Simulation summary

Task: estimate the r2SCAN+rVV10 result for the etch step (*N)SiF3 + H(g) → *N• + SiHF3(g) (H• breaking the last Si-N back bond, from the Si side; once the site has reacted with 2 HF) on β-Si3N4(0001) surface with 6.0 NH2 groups and 6.0 NH groups per nm² (simulation cell of 1.50 nm²) (remark: the saddle covers only a later part of the step; charges from the smooth valence density).
Answer: Bader charge of the reacting Si atom at the transition state 3.13 e, Bader charge of the reacting N atom at the transition state -1.69 e and Bader charge of the reacting H atom at the transition state -0.66 e

Task: estimate the r2SCAN+rVV10 result for the etch step (*O)3Si(OSi(CH3)3) + HF(g) + HF(g) → (*O)2SiF(OSi(CH3)3) + *OH + HF(g) (HF breaking the Si-O back bond, with a second HF as the proton's relay) on amorphous SiO2 terminated by -OSi(CH₃)₃ at 2.1 nm⁻² and -OH at 2.1 nm⁻² (Si site, reactant r(Si-O) = 1.60, 1.60, 1.66, 1.66 Å, rupture of the 1.66 Å bond, A_cell = 1.45 nm²) (remark: one patch of a glass that a learned potential made; one site of one small amorphous model; the reference surface relaxed to a lower form; charges from the smooth valence density).
Answer: Bader charge of the reacting Si atom at the transition state 3.25 e and Bader charge of the reacting O atom at the transition state -1.57 e